Simulation summary

According to DFT (r2SCAN), FeNb3 (space group Pm-3n) has an average volume of niobium atoms by Bader partitioning of 16.6 Å3 and an average volume of iron atoms by Bader partitioning of 16.5 Å3. According to DFT (r2SCAN), GdYRh2Ga (space group Imm2) has a calculated electronic band gap of 0.00 eV. According to DFT (r2SCAN), Ga3Ag (space group Pmm2) has a Ga–Ga nearest-neighbor distance of 2.68 Å and a distance between the nearest silver and gallium atoms of 2.70 Å. According to r2SCAN+U, FeLi2F6 (space group P42/mnm) has an E_above_hull of 0.0 meV atom⁻¹ and a volumetric mass density of 3.25 g/cm³. According to DFT (r2SCAN), AgLaO3 (space group R-3c) has an unscreened intraband plasma energy of 2.20 eV, a minimum unscreened plasma energy over polarizations of 1.93 eV, a first (lowest) plasmon energy of 10.53 eV, a localized surface plasmon resonance quality factor −ε_1/ε_2 at 633 nm of 0.25, a solar energy absorption of an opaque layer of 54 % and a light transmittance τ_v of a 10 nm layer of 64 %. According to r2SCAN+rVV10, Sn3Se (space group Pmm2) has a formation energy of -0.16 eV/atom. At the DFT (r2SCAN) level, GaMnMg2N4 (space group Pmn21) shows a net spin moment of 0.25 μB per atom. According to DFT (r2SCAN), Pu2CsO8 (space group P1) has an effective density of states for holes at T = 300 K of 2.1e+21 cm⁻³, an energy separation to the next valence band of the same spin of 0.23 eV and an energy distance to the opposite-spin VBM of 0.12 eV.